Q: What does r2SCAN+rVV10 give for Br2La2Sn in R-3m?
A: The hole conductivity effective mass (directional harmonic mean) is 0.654 m₀.

Q: What does DFT (PBEsol) give for Se4TeZn5 in P3m1?
A: The hole conductivity effective mass (directional harmonic mean) is 0.264 m₀.

Task: estimate the r2SCAN meta-GGA result for CoCs2FSSe in Cm (+1% uniaxial strain along [11-20]) (remark: doubtful).
Answer: hole conductivity effective mass (directional harmonic mean) 2.380 m₀

Q: What does DFT-LDA give for SZn in P3m1 (+2% biaxial strain in the (10-10) plane)?
A: The hole conductivity effective mass (directional harmonic mean) is 0.394 m₀.
Experiment gives unstrained SZn (phase not stated) a hole mass of 0.59 m_e.

Task: estimate the vdW-DF2 result for N6Zn in C2.
Answer: hole conductivity effective mass (directional harmonic mean) 1.728 m₀ and median energy of optical transitions 5.652 eV

Task: estimate the r2SCAN+D3(BJ)-ATM result for C3H4I2O2 in P2_1/c (at 1 GPa).
Answer: hole conductivity effective mass (directional harmonic mean) 1.806 m₀

Task: estimate the DFT-LDA result for KInP2S7 in C2 (remark: doubtful).
Answer: hole conductivity effective mass (directional harmonic mean) 1.139 m₀

Task: estimate the rVV10 result for C4H11NO2S in Pmn2_1 (+3.38% shear strain between [100] and [001]).
Answer: hole conductivity effective mass (directional harmonic mean) 1.435 m₀, ΔE vs. the undeformed cell 0.482 meV atom⁻¹ and shear stress component 0.539 GPa

Q: What does TASK give for BrCl2Li2Rb in Immm (-0.8% uniaxial strain along [010]) (remark: doubtful)?
A: The hole conductivity effective mass (directional harmonic mean) is 1.881 m₀.

Task: estimate the mTASK result for AgCN in R3m (-0.5% biaxial strain in the (11-20) plane).
Answer: hole conductivity effective mass (directional harmonic mean) 1.859 m₀

Q: What does DFT (PBEsol) give for kyanite (Al2O5Si) (-1.5% uniaxial strain along [010])?
A: The hole conductivity effective mass (directional harmonic mean) is 2.236 m₀, the ΔE vs. the undeformed cell is 2.183 meV atom⁻¹ and the σ (uniaxial, tension positive) is -4.729 GPa.

Q: What does revTPSS give for anatase (O2Ti)?
A: The hole conductivity effective mass (directional harmonic mean) is 1.399 m₀.
As measured, it has a hole mass of 0.8 m_e (anatase, 298 K).

Task: estimate the HSE06 hybrid DFT result for BiCsO5Sr2 in Immm (remark: doubtful).
Answer: hole conductivity effective mass (directional harmonic mean) 1.831 m₀

Q: What does r2SCAN meta-GGA give for LuO4Y in Cm?
A: The hole conductivity effective mass (directional harmonic mean) is 2.071 m₀.

Task: estimate the optPBE-vdW result for Al4AsInSb4 in Imm2.
Answer: hole conductivity effective mass (directional harmonic mean) 0.157 m₀

Q: What does HSE06 hybrid DFT give for Cu2HgS2SeSiTe in Cm (+3% uniaxial strain along [001], other dimensions held) (remark: doubtful)?
A: The hole conductivity effective mass (directional harmonic mean) is 0.728 m₀.

Q: What does r2SCAN meta-GGA give for BeSe7Zn6 in R3m?
A: The hole conductivity effective mass (directional harmonic mean) is 0.340 m₀, the G_Hill is 31.71 GPa, the Hill Young's modulus EH is 82.15 GPa, the single-crystal elastic constant C11 is 114.5 GPa and the single-crystal elastic constant C12 is 45.47 GPa.

Task: estimate the DFT (PBEsol) result for chalcopyrite AgGaSe2 in I-42d (+1.5% shear strain between [110] and [001]) (remark: doubtful: the gap is so narrow that the bands may be inverted).
Answer: hole conductivity effective mass (directional harmonic mean) 0.085 m₀

Task: estimate the DFT (PBEsol) result for CMgN2 in P6_3/mmc.
Answer: hole conductivity effective mass (directional harmonic mean) 1.294 m₀

Task: estimate the PBEsol+D3(BJ) result for CS8Si3 in C2.
Answer: hole conductivity effective mass (directional harmonic mean) 1.266 m₀

Task: estimate the rVV10 result for C10H4Br4N2 in Cc (at 6 GPa) (remark: doubtful: the cell isn't fully relaxed).
Answer: hole conductivity effective mass (directional harmonic mean) 4.035 m₀

Task: estimate the r2SCAN meta-GGA result for CuF2LiPb2S2 in P-4m2 (-3.6% biaxial strain in the (001) plane).
Answer: hole conductivity effective mass (directional harmonic mean) 0.995 m₀, ΔE vs. the undeformed cell 16.20 meV atom⁻¹ and mean in-plane stress σ∥ (positive = tensile) -4.046 GPa

Task: estimate the HSE06+D3(BJ) result for C16H16N2Te4 in P-1 (remark: doubtful).
Answer: hole conductivity effective mass (directional harmonic mean) 1.884 m₀

Task: estimate the r2SCAN+D3(BJ) result for Ga6Se5S in P3m1.
Answer: hole conductivity effective mass (directional harmonic mean) 0.338 m₀, G_Hill 18.57 GPa, Hill Young's modulus EH 47.28 GPa, single-crystal elastic constant C11 126.2 GPa and single-crystal elastic constant C12 47.75 GPa